r2SCAN+U run on KNiGa2(PO4)3·2H2O (C2/c) finished: bulk-to-shear modulus ratio = 2.21, vl = 6.14 km s⁻¹, shear sound velocity = 3.26 km s⁻¹, average speed of sound = 3.64 km s⁻¹, characteristic Debye temperature Θ = 483 K, theoretical minimum κL = 1.4 W/m-K
r2SCAN run on PbZrO3 (Imma) finished: bulk-to-shear modulus ratio = 2.14, vl = 5.70 km s⁻¹, shear sound velocity = 3.06 km s⁻¹, average speed of sound = 3.41 km s⁻¹, characteristic Debye temperature Θ = 420 K, theoretical minimum κL = 1.1 W/m-K
r2SCAN+rVV10 run on Sr6Sb3O2 (I4/mmm) (remark: metallic, and in good metals electrons carry most of the heat) finished: bulk-to-shear modulus ratio = 2.17, vl = 3.93 km s⁻¹, shear sound velocity = 2.10 km s⁻¹, average speed of sound = 2.35 km s⁻¹, characteristic Debye temperature Θ = 225 K, theoretical minimum κL = 0.47 W/m-K
r2SCAN+rVV10 run on calcium hypophosphite (C2/c) finished: bulk-to-shear modulus ratio = 2.36, vl = 4.02 km s⁻¹, shear sound velocity = 2.09 km s⁻¹, average speed of sound = 2.34 km s⁻¹, characteristic Debye temperature Θ = 303 K, theoretical minimum κL = 0.86 W/m-K
r2SCAN run on CaPtCuSi2 (I-4m2) (remark: metallic, and in good metals electrons carry most of the heat) finished: bulk-to-shear modulus ratio = 2.19, vl = 5.20 km s⁻¹, shear sound velocity = 2.77 km s⁻¹, average speed of sound = 3.09 km s⁻¹, characteristic Debye temperature Θ = 360 K, theoretical minimum κL = 0.91 W/m-K
r2SCAN+rVV10 run on C20H40N4P2 (P-1) finished: bulk-to-shear modulus ratio = 1.90, vl = 3.96 km s⁻¹, shear sound velocity = 2.20 km s⁻¹, average speed of sound = 2.45 km s⁻¹, characteristic Debye temperature Θ = 360 K, theoretical minimum κL = 1.1 W/m-K
r2SCAN+U run on FePtSbO6 (P-31c) finished: bulk-to-shear modulus ratio = 2.04, vl = 6.35 km s⁻¹, shear sound velocity = 3.46 km s⁻¹, average speed of sound = 3.86 km s⁻¹, characteristic Debye temperature Θ = 516 K, theoretical minimum κL = 1.5 W/m-K
r2SCAN run on Ca2PtO4 (Pbam) finished: bulk-to-shear modulus ratio = 2.09, vl = 5.81 km s⁻¹, shear sound velocity = 3.14 km s⁻¹, average speed of sound = 3.51 km s⁻¹, characteristic Debye temperature Θ = 449 K, theoretical minimum κL = 1.2 W/m-K